| Crystal | Symmetry | Functional | Mean imaginary part of the interband dielectric function from 800 to 2500 nm |
|---|---|---|---|
| Mg2PdPt6 | P42/mnm | r2SCAN meta-GGA | 60 |
| Zr₃Ta₂Ge₃ | P6₃/mcm | r2SCAN meta-GGA | 31 |
| Co₄ZnGa₅ | P4/mmm | r2SCAN meta-GGA | 37 |
| Au8Zn2Sn | C2/m | r2SCAN meta-GGA | 55 |